Calculated properties

hexagonal TiIrGe [P-6m2], neutral C at an interstitial site, 36-atom cell, chemical potentials of the pure elements | SevenNet-l3i5 (machine-learned potential) | E$_{form}$ 0.88 eV
hexagonal InGaS$_{2}$ [P6$_{3}$mc], neutral antisite In on the Ga sublattice, 32-atom cell, chemical potentials of the pure elements | MACE-MPA-0+D3(BJ) (machine-learned potential) | E$_{form}$ 0.18 eV
orthorhombic Cs$_{2}$PdH$_{2}$ (001) surface [Pnnm], 13.6-Å-thick slab | r2SCAN+SOC | computed minimum direct energy gap 1.920 eV
tetragonal Ba$_{4}$Sr$_{2}$AlGaO$_{2}$ [I4/mmm] | vdW-DF3-opt1 (remark: doubtful: the cell and its end members may not have kept one structure) | energy of mixing ΔE$_{mix}$ (reference states: Ba$_{2}$SrAlO and Ba$_{2}$SrGaO, both in space group P4/mmm) 0.254 meV atom⁻¹
orthorhombic BaMgF$_{4}$ [Cmcm], Au atom occupying a Mg lattice site, 1/4 substitution | GGA-PBEsol | net spin magnetisation per cell 1 Bohr magnetons | largest on-site spin moment 0.584 Bohr magnetons
TiTaW2 [F-43m], neutral W vacancy (next to 4 Ti and 4 W), 32-atom cell | HISS | average DOS within approximately ±0.4 eV of the Fermi level 0.850 states/eV per atom
orthorhombic MoAlB$_{4}$ [Immm] | PBEsol+DMFT | largest screened d-shell local moment in the paramagnetic phase 0.106 Bohr magnetons | maximum instantaneous local moment of a d shell 1.693 Bohr magnetons
SrCr4Se8 [R-3m], V substituting for Cr (site 1 of 2), 1 in 8 | PBEsol+DMFT | largest screened d-shell local moment in the paramagnetic phase 2.988 Bohr magnetons | maximum instantaneous local moment of a d shell 3.258 Bohr magnetons
tetragonal La$_{3}$ScPd$_{12}$ [P4/mmm], neutral Pd vacancy (site 3 of 5), 32-atom supercell | r2SCAN+SOC | average DOS within approximately ±0.4 eV of the Fermi level 0.324 states/eV per atom
MgCdHgS$_{3}$, (010) thin film, ~8 Å thick ({100} of the parent tetragonal lattice), outermost S replaced by Te | WC | conduction band minimum below the vacuum level 3.76 eV
trigonal RhTeBr [P3m1] | HSE06 | computed largest spacing between adjacent energy levels near the Fermi level 1.452 eV | computed E$_{gap}$ (HOMO-LUMO) 1.452 eV
Fe3Al2Ge [P63/mmc], (10-10) surface, 8.4 Å film | PBEsol+DMFT | largest screened d-shell local moment in the paramagnetic phase 2.038 Bohr magnetons | maximum instantaneous local moment of a d shell 2.395 Bohr magnetons | mass enhancement m*/m 3.821
monoclinic InGa$_{5}$Se$_{2}$S$_{4}$ [Cm], ultrathin sheet, 2 monolayers | r2SCAN+D3(BJ) (remark: doubtful) | ionisation energy 6.21 eV
monoclinic TaSn$_{2}$S$_{6}$ [C2/m], ultrathin sheet, 2 monolayers | HSE06+D3(BJ) | computed E$_{gap}$ 0.00 eV
trigonal W$_{2}$S$_{2}$SeTe [P3m1] | HSE06 | computed E$_{gap}$ (HOMO-LUMO) 0.134 eV
tetragonal LaPdMnGe$_{2}$ (100) surface [I-4m2], 8.5-Å-thick slab | r²SCAN (remark: doubtful) | work function Φ 3.90 eV